Simulation summary

LAK on r2SCAN geometries predicts that a Ga atom (bonded to 4 O; 2.57 Å from the defect) at interstitial H (charge -1; as a hydroxyl; nearest metals Zn at 2.4 Å, Ga at 2.5 Å, Zn at 2.6 Å, Ga at 2.6 Å and In at 3.1 Å) in amorphous In-Ga-Zn-O (In:Ga:Zn = 1:4:1) (remark: such values missed their lab check; a learned potential made the glass; metals trap two of the electrons, and in HSE06 such forms are almost never as stable as charge +1; includes a lasting rearrangement of the glass; the sign means little, as η is near 1) has a quadrupole coupling C_Q of ⁷¹Ga of 16.6 MHz.
RPBE//rev-vdW-DF2 predicts that H₂O₂* → OOH* + H* on Rh(111) precovered with 6.0 Cl/nm² (lateral cell area: 1.01 nm²) (remark: the clean surface's value is doubtful) has an energy of the transition state less that on the clean surface, both relative to the gas of 0.23 eV.
a collision-limit estimate on ωB97M(2)//PBE0-D3(BJ) gives the gas-phase reaction Zr(nPr)(OMe)3 → Zr(OMe)3 + nPr (remark: not checked against measurements) a log10 of an upper bound on the high-pressure rate constant in s⁻¹ (400 °C) of -1.6.
ωB97M-V/SMD//B3LYP-D4 with 12 explicit outer waters gives the complexation reaction [Ce(H₂O)₈]³⁺ + C₇H₄O₃²⁻ = [Ce(C₇H₄O₃)(H₂O)₆]⁺ + 2 H₂O in water (ligand, in any protonation state: salicylate) (remark: this method missed its lab check; the method's mean absolute error on like measurements is 2.5 log units) a log10 of the binding constant at 25 °C of 10.4 and a standard Gibbs energy of reaction at 25 °C of -59.6 kJ/mol.
DFT (r2SCAN) gives an O atom (bonded to 2 Ga and 1 Zn; 1.60 Å from the defect) at interstitial H (charge +1; as a hydroxyl; nearest metals Ga at 2.4 Å, Ga at 2.5 Å, Ga at 2.5 Å, Zn at 3.0 Å and Ga at 3.1 Å) in amorphous Ga-Zn-O with Ga:Zn = 5:1 (remark: such values missed their lab check; a learned potential made the glass) a quadrupole coupling C_Q of ¹⁷O of 2.54 MHz and a field-gradient asymmetry η of 0.61.
hybrid DFT (HSE06) gives the Fe-Hf pair (Fe_{Ga}–Hf_{Ga}) in beta-Ga₂O₃ (space group #12) (charge +1, spin 5/2, on the Ga site with 6 O at a mean 2.00 Å and the Ga site with 6 O at a mean 2.00 Å, about C1 symmetry, nucleus: O with 2 Ga at 1.84 to 1.95 Å and 1 Fe at 1.92 Å, 1.92 Å from the atom with the most spin) a principal ¹⁷O hyperfine value (smallest in size) of -9.57 MHz, a principal ¹⁷O hyperfine value (middle in size) of -13.1 MHz, a principal ¹⁷O hyperfine value (largest in size) of -19.3 MHz and a core-polarization part of the isotropic ¹⁷O hyperfine coupling of 4.22 MHz.
ωB97X-D3(BJ) predicts that the reaction of TaF₅ with CH₃CH₂OH to form Ta(CH₃CH₂O)F₄ and HF in the gas phase has an activation entropy at 298 K and 1 bar (from separated reactants, singlet path) of -167.1 J/(mol K) and a zero-point contribution to the activation enthalpy (from separated reactants, singlet path) of -1.2 kJ/mol.
PBEsol ΔSCF on r2SCAN geometries gives the Ca-Ga pair (Ca_{Ga}–Gaᵢ) in GaN (charge +2, atom: Ga with 4 N at 1.85 to 2.10 Å, 1 Ca at 2.51 Å and 3 Ga at 2.57 to 2.67 Å, part of the defect) (remark: such values missed their lab check, which had only other elements) a core-level Ga 2p binding-energy shift (relative to the perfect crystal) of 1.64 eV.
HSE06-D3(BJ)//r2SCAN+rVV10 predicts that the ligand transfer F* + AlCl(CH3)2 → CH3* + AlFCl(CH3), which hands CH3 to a top Si atom (originally bonded to 3 N and 1 F) on β-phase Si₃N₄(0001) with surface densities of 6.0 nm⁻² for fluorine and 6.0 nm⁻² for NH (A = 1.50 nm² per surface cell) (remark: not checked against measurements) has an adsorption energy before reaction (negative if bound) of -0.97 eV, a reaction energy (from the separated reactants to the separated products) of -0.29 eV, a reaction energy (from the separated reactants to the adsorbed products, before desorption) of -0.86 eV and a desorption energy of the gaseous product of 0.57 eV.
DLPNO-CCSD(T)/CBS//B3LYP-D4 plus ωB97M-V/SMD solvation predicts that the Si–N bond-breaking reaction between HF₂⁻ and a cluster mimicking silicon nitride (Si(NH₂)₂(OH)-NHSiH₃) under aqueous conditions (extra explicit waters: 2, etchant: 1 M, mechanism: associative, path: alternative to the lowest found) (remark: this method missed its lab check; ωB97M-V's Si-N barriers are far below those from measured etch rates) has a Gibbs energy barrier at 25 °C (largest rise from the reactants or any minimum reached first) of 91.5 kJ/mol.
r2SCAN on HSE06 geometries gives C on O's site next to interstitial Na in alpha-quartz SiO2 (space group P3221) (charge 0, spin 1/2, about C1 symmetry, nucleus: Na with 4 O at 2.07 to 2.34 Å, part of the defect, 4.84 Å from the atom with the most spin) (remark: the isotropic part lacks core polarization) an isotropic ²³Na hyperfine coupling a of -0.19 MHz and an axial ²³Na hyperfine coupling b (A∥ = a + 2b) of 0.15 MHz.
TASK gives O interstitial near the amorphous Al₂O₃/amorphous InGaZnO₄ interface (depth 1.5 Å in a-InGaZnO₄ from interface 2, q = 0: 1 Al and 1 O neighbours, q = -2: 1 Al and 2 In neighbours) (remark: one site in one model; includes a wider rearrangement of the stack; not converged with the cell's size; the same calculation in HSE06 missed its lab check) an effective correlation energy U (charge -1) of -0.21 eV.